First-principles data

According to PET-MAD-S 1.6 (machine-learned potential), HgRu2Si (P4/mmm) (uniaxially strained by +1.2% along [110]) has an energy relative to the unstrained cell of 1.364 meV/atom and a uniaxial stress, positive in tension of 2.368 GPa.